First-principles data

crystal & space group & theory & remark & result \\
\hline
CoSi$_2$(111)/MgGeP$_2$(110) interface & - & r2SCAN+rVV10 & this method failed a lab check: work of separation & work of separation 1.60 J/m² \\
AgTa0.25Sb0.75O3/PbTiO3 on PbTiO3(001) & - & a dielectric-dependent hybrid+SOC & - & hole barrier from the first layer into the second -0.637 eV; computed first layer's gap 2.15 eV; computed second layer's gap 2.47 eV \\
ScAl$_3$C$_3$(0001) with a TaN(11$\bar{2}$0) (P$\bar{6}$m2) overlayer & - & r2SCAN+rVV10 with HSE06 band edges & this method failed a lab check: a barrier's change between two metals on one substrate & electron barrier 0.660 eV; hole barrier 0.0696 eV \\
TiN(100)/Li$_2$AgSb(110) interface, coincidence cell 2 & - & r2SCAN+rVV10 & - & shortest distance across 2.02 Å; interface dipole -1.07 eV \\
La$_2$Ni$_{16}$Ga & R3m & r²SCAN & - & density 8.73 g/cm³; energy above competing phases 36 meV/atom; cohesive energy 4.65 eV/atom; states at Fermi level 1.03 per eV per atom \\
R-3m NaHoS2(0001) on Cmcm AgCuS(100), fit 3 & - & r2SCAN+rVV10 with HSE06 band edges & 4f levels left out & valence offset (film less substrate) -0.620 eV; conduction offset (film less substrate) 1.36 eV \\
LaMg(110)/CuBSe$_2$(101) interface & - & r2SCAN+rVV10 & this method failed a lab check: work of separation & work of separation 1.96 J/m² \\
MoO$_3$/BiOBr van der Waals heterostructure & - & r2SCAN+rVV10 with HSE06 band edges & - & electron barrier from the lower sheet into the upper -1.78 eV \\
BaHI(001)/MoSe$_2$(0001) interface & - & r2SCAN+rVV10 & - & work of separation 0.211 J/m²; shortest distance across 3.67 Å; interface dipole -0.0511 eV \\
Cu(001) deposited on zircon-type HfSiO$_4$(101) & - & r2SCAN+rVV10 & this method failed a lab check: a work of adhesion's change between two substrates & work of separation 1.19 J/m²; work of adhesion (at most twice the metal's surface energy) 1.19 J/m²; contact angle 114 degrees \\
P4/nmm LaSF(001) on Pnma CsPbBr3(010) & - & r2SCAN+rVV10 with HSE06 band edges & - & valence offset (film less substrate) -1.14 eV; conduction offset (film less substrate) -0.458 eV \\
junction between β-Ga$_{1.25}$Al$_{0.75}$O$_3$ and β-Ga$_{1.75}$In$_{0.25}$O$_3$, pseudomorphic on β-Ga$_2$O$_3$($\bar{2}$01) & - & a dielectric-dependent hybrid+SOC & - & electron barrier from the first layer into the second -0.618 eV; computed first layer's gap 5.73 eV; computed second layer's gap 4.87 eV \\
Be(0001)/Al(111) interface & - & r2SCAN+rVV10 & - & work of separation 2.09 J/m²; shortest distance across 2.35 Å; contact potential 1.35 eV \\
PdS$_2$(001)/tetragonal BaTiO$_3$(110) interface, coincidence cell 2 & - & r2SCAN+rVV10 & - & work of separation 0.201 J/m²; shortest distance across 1.58 Å; interface dipole 1.02 eV \\
cubic BN(110) with a TiW(110) [bcc (110)] overlayer & - & r2SCAN+rVV10 with HSE06 band edges & this method failed a lab check: a barrier's change between two metals on one substrate & electron barrier 3.14 eV; hole barrier 2.65 eV \\
rhombohedral MoS$_2$(0001)/ZnTiO$_3$(0001) interface & - & r2SCAN+rVV10 & - & work of separation 0.459 J/m²; shortest distance across 2.70 Å; interface dipole -0.539 eV \\
PtS$_2$(0001) with a Mo(110) overlayer & - & r2SCAN+rVV10 with HSE06 band edges & this method failed a lab check: a barrier's change between two metals on one substrate & electron barrier 0.666 eV; hole barrier 0.534 eV \\
sodalite-type Sr$_4$Al$_6$O$_{12}$Te & - & an optimally tuned hybrid with spin-orbit coupling & - & computed band gap 5.0 eV \\
monolayer PtTe$_2$ supported on Ti$_3$C$_2$Cl$_2$ & - & r2SCAN+rVV10 with HSE06 band edges & this method failed a lab check: a barrier's change between two contacts, against spectra & electron barrier 0.706 eV; hole barrier -0.0552 eV \\
I4/mmm Ca4As2O(001) on Fd-3m Si(111) & - & r2SCAN+rVV10 & - & shortest distance across 2.52 Å \\
RbTmS$_2$(0001)/Gd$_3$GaO$_6$(110) interface & - & r2SCAN+rVV10 & - & work of separation 0.559 J/m²; shortest distance across 2.68 Å; interface dipole -1.11 eV \\
Ba$_3$V$_2$O$_8$(01$\bar{1}$2)/GaAs(110) stack & - & r2SCAN+rVV10 with HSE06 band edges & - & valence offset (film less substrate) -3.70 eV; conduction offset (film less substrate) 0.341 eV \\
hexagonal YSi$_2$(10$\bar{1}$1)/Ta$_2$C(0001) interface & - & r2SCAN+rVV10 & - & work of separation 3.87 J/m²; shortest distance across 2.55 Å; contact potential -0.951 eV \\
BiOI/GaS van der Waals heterostructure & - & HSE06 with r2SCAN's spin-orbit shift & - & computed lower sheet's gap 3.30 eV; computed upper sheet's gap 2.01 eV \\